At the BEEF-vdW on rescaled rev-vdW-DF2 geometries level, interstitial H in the Ru(10-10) subsurface (1.4 × 10¹⁴ H atoms/cm², most stable position in the 2.15–4.3 Å depth range) (remark: the same calculation in rev-vdW-DF2 missed its lab check on pure metals) shows a ΔE_abs for ½ H2(g) → H(abs) (exothermic negative) of 0.52 eV and an energy referenced to hydrogen adsorbed on the surface of 0.90 eV.

According to DFT (r2SCAN), H interstitial near the amorphous HfO2/amorphous InGaZnO4 interface (1.9 Å into the amorphous InGaZnO4 from interface 1, bonded to 1 O at charge +1, bonded to 1 O at charge -1, Fermi level at the VBM of amorphous InGaZnO4, against H2 molecules) (remark: one site in one model; its depth differs with its charge; not checked against measurements) has a ΔHf (q = +1) of -2.31 eV.

At the HSE06-D3//r²SCAN+rVV10 level, atomic F adsorbed on fluorinated anatase TiO2(001), with 4.7 terminal F per nm² (0.78 adsorbates per nm²) (remark: not checked against measurements; distant slab atoms move, so it may depend on the cell's size; the real surface's reconstruction is left out) shows an adsorption energy, defined as E(adsorbate/surface) − E(surface) − E(free adsorbate) of -1.61 eV and an adsorption energy referenced to half a gas-phase F2 molecule of -0.83 eV.

At the scalar-relativistic CCSD(T) level, an isolated system of one neutral hydrogen atom and one neutral ruthenium atom (pair energy minus the sum of the isolated-atom energies, lowest state found) (remark: not checked against measurements) shows an interaction energy at a separation of 0.05 Å of 8339.8 eV, an interaction energy at a separation of 0.07 Å of 5216.2 eV, an interaction energy at a separation of 0.1 Å of 3046.9 eV, an interaction energy at a separation of 0.125 Å of 2109.6 eV, an interaction energy at a separation of 0.15 Å of 1530.1 eV and an interaction energy at a separation of 0.2 Å of 894.9 eV.

According to ωB97M-V//ωB97X-D3(BJ), the gas-phase abstraction pathway from WO2Cl2 + CH3 to WO2Cl + CH3Cl has an Eckart tunnelling correction κ for the highest-energy TS at 100 °C of 1, an Eckart tunnelling correction κ for the highest-energy TS at 200 °C of 1, an Eckart tunnelling correction κ for the highest-energy TS at 300 °C of 1 and an Eckart tunnelling correction κ for the highest-energy TS at 400 °C of 1.

At the RPBE on r²SCAN geometries level, the recoil ejection of F from the surface of initially bare TiN(100), then modified (added F: 5.6 per nm²) (kick along the outward normal to the F atom, which has 1 F-Ti bond to the surface and is outermost, 0.71 nm² cell at 0 K) (remark: not checked against measurements) shows an energy required to fully detach neutral F without re-optimisation of any atomic positions of 5.67 eV.

At the vdW-DF2 level, CHF3 adsorbed on bare NiSi(010), in the setting Pnma, whose b is the shortest axis (coverage 0.89 per nm², intact) (remark: not checked against measurements; the thin slab distorts; the surface is metastable, as it has a lower form) shows an adsorption energy, defined as E(adsorbate/surface) − E(surface) − E(free adsorbate) of -0.19 eV.

At the rev-vdW-DF2 level, N2H4 adsorbed on NH-precovered Ir(111) with 7.8 NH per nm² (slab area 1.03 × 10⁻¹⁴ cm² per cell) (remark: this method missed its lab check on clean surfaces; the layer rearranges into a higher form than its reference, and a lower one may exist) shows an energy of adsorption (negative = exothermic) of -0.77 eV and an adsorption energy penalty vs. the clean surface (positive = weaker binding) of 0.96 eV.

According to r²SCAN-D4//ωB97X-D3(BJ), SnClI⁻ formation by electron attachment to gas-phase SnClI2 with loss of a neutral iodine atom (remark: not checked against measurements) has a thermodynamic energy threshold E_thr at 0 K of -0.74 eV.

According to r²SCAN ΔSCF on r²SCAN+rVV10 geometries, an N atom (in C16H42N4Zr; bonded to H, 2 C and Zr) of reacted Zr(NEt2)4 (turned into C16H42N4Zr (with H2 from the slab, on O)) on (101) face of alpha-cristobalite SiO2 carrying 4.9 hydroxyls per square nanometre as single silanols (adsorbate coverage of 0.61 per nm²) (remark: not checked against measurements; other products may be lower) has a core-level N 1s binding-energy shift (relative to N bonded to 2 C and Zr in gaseous Zr(NEt2)4) of 3.14 eV, an initial-state part of the N 1s shift (relative to N bonded to 2 C and Zr in gaseous Zr(NEt2)4) of 3.18 eV and a final-state (screening) part of the N 1s shift (relative to N bonded to 2 C and Zr in gaseous Zr(NEt2)4) of -0.04 eV.

According to rev-vdW-DF2, splitting of chemisorbed SiH3N(CH3)2 into adsorbed SiH2N(CH3)2 and a hydrogen adatom on Si-terminated C54-type TiSi2(111) (remark: not checked against measurements) has a ΔrE for separately adsorbed species of -0.50 eV.

At the hybrid DFT (HSE06) level, Hf on In's site in zinc-blende InAs (F-43m) (remark: a further charge may be stable; this method missed its lab check) shows a highest stable charge q of 1 e and a minimum stable charge state of 0.00 e.

According to DFT (r2SCAN), P at the Σ5 (310)[001] symmetric tilt grain boundary in fcc Rh (interstitial solute, areal density 4.38 nm⁻²) (remark: the solute changed the boundary's structure) has a minimum P-Rh distance of 2.23 Å, a Bader charge of the P solute of 0.12 e and a segregation-induced normal expansion of the grain boundary, relative to the undecorated boundary of 0.38 Å.

According to r²SCAN+rVV10, an inhibitor layer of trichloro(propyl)silane (bound by Si(nPr)Cl3 + H* → SiC3H7Cl2* + HCl) on amorphous HfO2 with 6.7 OH/nm² (1.19 nm² supercell, coverage of 0.8 molecules/nm²) (remark: one patch of a glass that a learned potential made) has a highest occupied level of the slab relative to vacuum of -6.43 eV and a conduction band minimum of the slab relative to vacuum of -2.13 eV.

At the r²SCAN+rVV10//rev-vdW-DF2 level, the reaction Al(C2H5)2(EtCp)* → Al(C2H5)(EtCp)* + C2H5* on Al/Ni-terminated NiAl(110) (remark: the same calculation in rev-vdW-DF2 missed its lab check; a bond is so stretched that an adsorbate may be little more than its pieces; the path may not begin at the reactant's pose) shows a reaction barrier measured from the adsorbed reactant of 0.39 eV.

At the DD-PBE0 on HSE06 geometries level, Cl on O's site next to interstitial H in alpha-Al2O3 (R-3c) (charge +1, spin 1/2, about C1 symmetry, nucleus: Cl with 4 Al at 2.14 to 2.26 Å, part of the defect, 3.64 Å from the atom with the most spin) (remark: this charge is never the stable one; the isotropic part lacks core polarization) shows a ³⁵Cl isotropic HFCC of -0.43 MHz and an anisotropic ³⁵Cl hyperfine parameter b (A∥ = a + 2b) of 0.09 MHz.

According to DFT (PBEsol), a single Cu adatom on one layer of pseudomorphic Rh on Cu(111) (remark: not checked against measurements; the added element's arrangement is assumed) has a surface migration energy by the hopping mechanism, easiest direction of 0.075 eV.

According to PBE0-D3(BJ)//ωB97X-D3(BJ), the gas-phase dissociative electron attachment e⁻ + MoO(acac) → MoO⁻ + acac (acac: acetylacetonato) (remark: not checked against measurements; a ground state's spin is unsure) has a thermodynamic energy threshold E_thr at 0 K of 4.07 eV.

At the optB88-vdW//rev-vdW-DF2 level, adsorbed CH2 on Pt(111) (remark: the same calculation in rev-vdW-DF2 missed its lab check) shows a formation energy ΔEf with respect to gaseous CH4 and H2 of 0.77 eV.

According to r²SCAN-D4//ωB97X-D3(BJ), the gas-phase dissociation SnEt4 → SnEt3 + C2H5 (remark: not checked against measurements) has a dissociation energy at 0 K of 2.43 eV.

At the rev-vdW-DF2//r²SCAN+rVV10 level, the etch step (*N)2(*NH)SiF + HF(g) → (*N)(*NH)SiF2 + *NH (HF breaking the Si-N back bond (to *N), with a neighbouring group of the surface as the proton's relay) on β-Si3N4(0001) with 6.0 × 10^14 cm⁻² NH2 and 6.0 × 10^14 cm⁻² NH (periodic surface cell, 1.50 nm² in area) (remark: r2SCAN+rVV10 missed its lab check on barriers) shows an energy barrier from the adsorbed state of 2.14 eV, a transition-state energy vs. reactants at infinite separation of 1.40 eV and a backward reaction barrier of 1.17 eV.

According to DFT (r2SCAN), an O atom (bonded to 2 Ga and 1 Zn; 3.86 Å from the defect) at an O vacancy (charge +2; the missing O was bonded to 2 Ga and 2 Zn; nearest metals Ga at 2.2 Å, Ga at 2.4 Å, Zn at 2.5 Å, Zn at 2.7 Å and Ga at 3.0 Å) in amorphous Ga-Zn oxide (Ga:Zn = 5:1) (remark: such values missed their lab check; a learned potential made the glass; includes a lasting rearrangement of the glass; the sign means little, as η is near 1) has a ¹⁷O quadrupole coupling C_Q (eQV_zz/h) of 4.89 MHz and a quadrupolar asymmetry parameter ηQ of 0.93.

At the DFT (r2SCAN) level, wz-Al0.75Sc0.25N:Mg,Zr with 2.08% Mg and 2.08% Zr as percentages of all cation sites (stress-free, Al34Sc12ZrMgN48 SQS supercell, one configuration) shows a longitudinal bulk acoustic wave velocity along the c axis, open circuit of 9.19 km/s.

At the hybrid DFT (HSE06) level, the (V_{C} + V_{C}) complex in cubic diamond (carbon) (minimum-energy configuration at every charge state) (remark: the spin is unsure) shows a hydrostatic strain-induced shift in formation energy for charge state q = 0 at ΔV/V = -1.5% of -19 meV, a hydrostatic strain-induced shift in formation energy for charge state q = 0 at ΔV/V = +1.5% of -8 meV, a strain-induced change in formation energy of the defect in charge state 0, most favourable orientation, (001) biaxial strain of +2% of -316 meV, an E_form(ε = -1%) − E_form(ε = 0), uniaxial σ ∥ [110], q = 0, lowest-energy orientation of -145 meV and an E_form(ε = +1%) − E_form(ε = 0), uniaxial σ ∥ [110], q = 0, lowest-energy orientation of -123 meV.

According to ωB97M-V//ωB97X-D3(BJ), electron-impact ion-pair formation from gas-phase WF(NH2) giving W(NH2)⁺ and F⁻ (remark: not checked against measurements; a ground state's spin is unsure) has a thermodynamic energy threshold E_thr at 0 K of 9.77 eV.

At the DFT (r2SCAN) level, the P21/c monoclinic phase of ZrO2 with N dopants at 3.12% of anion sites and charge-neutralizing O vacancies at 1.56% of sites (in-plane lattice fixed to that of the (111)-oriented polar phase under 0% biaxial strain, own lowest-energy orientation, Zr32O61N2 supercell) (remark: not checked against measurements; the monoclinic phase is strongly distorted) shows a minimum pseudocubic lattice parameter of 5.112 Å, an intermediate pseudocubic lattice constant of 5.204 Å and a long-axis lattice parameter of the pseudocubic cell of 5.421 Å.

According to rev-vdW-DF2, platinum replacing one silicon atom in the topmost atomic plane of the cobalt/silicon-terminated (100) surface of CoSi (remark: this method missed its lab check on pure metals) has an impurity segregation energy, E(this site) − E(same site type 4.4 Å deep) of -0.71 eV.

At the r²SCAN on r²SCAN+rVV10 geometries level, intact adsorbed SiH2(NEt2)2 on clean CoSi2(111) surface with Si–Co–Si trilayer termination (adsorbate coverage of 0.91 per nm²) (remark: partly dissociated, with a bond stretched by over 18%; at best metastable, as a reacted form is lower) shows a post-adsorption work function φ of 3.86 eV.

According to RPBE, a normal Si–Si bond in the vicinity of the Si(001)-SiO2 interface (model no. 3) (1.6 Å into the Si from interface 1, total charge 0, reaction: Si-Si + HF → Si-F + H-Si) (remark: one path at one site in one model; an end point may not be fully relaxed; not checked against measurements) has an energy of the initial state with respect to the neutral site plus free HF of 0.32 eV, an energy at the top of the minimum-energy path relative to the unreacted neutral site and isolated HF of 2.11 eV and an EFS − E(site⁰) − E(HF, gas) of 0.31 eV.

According to HSE06 on r²SCAN geometries, an O atom (neighbours Ga at 1.86 Å (which has 4 O), In at 2.13 Å (6 O), In at 2.18 Å (5 O); 3.17 Å from the defect) at an O vacancy (charge +1; the missing O was bonded to 1 In, 2 Ga and 1 Zn; nearest metals Ga at 1.8 Å, Ga at 2.3 Å, In at 2.3 Å, Zn at 2.8 Å and Ga at 3.4 Å) in amorphous In-Ga-Zn oxide (In:Ga:Zn = 2:3:1) (remark: a learned potential made the glass; this form is never the stable one in HSE06) has a l = 0 component of the spin population in the atom's PAW augmentation sphere of 0.003 electrons and an α minus β p-electron population in the atom's PAW sphere of 0.048 electrons.

At the LAK with a full core hole on r²SCAN geometries level, an O atom (neighbours Ga at 1.84 Å (which has 4 O), Ga at 1.92 Å (4 O), In at 2.09 Å (5 O); 2.4 Å from the defect) at an O vacancy (charge +2; the missing O was bonded to 2 In and 1 Ga; nearest metals In at 2.2 Å, In at 2.2 Å, Ga at 2.3 Å, Ga at 3.5 Å and Ga at 3.5 Å) in amorphous In-Ga-O with In:Ga = 1:1 (remark: such values missed their lab check; a learned potential made the glass) shows a defect-induced shift of the same atom's O K-edge onset of -0.22 eV and an O K-edge XAS centroid shift vs. the same atom in the defect-free structure of -0.21 eV.

At the DLPNO-CCSD(T)/CBS//B3LYP-D4 plus ωB97M-V/SMD solvation level, the aqueous cleavage of the Si-O bond of Si(OH)3-OSi(OH)3 (a cluster model of SiO2) by F⁻ (no further explicit waters, etchant at 1 mol/L, associative path) (remark: this method missed its lab check; with so few waters the separated reactants lie too high, so the etchant seems too reactive) shows a ΔG‡(25 °C, largest rise from reactants or any earlier minimum) of 38.2 kJ/mol and a log10(k_Eyring/s⁻¹) per bond at 25 °C with 1 mol/L etchant of 6.1.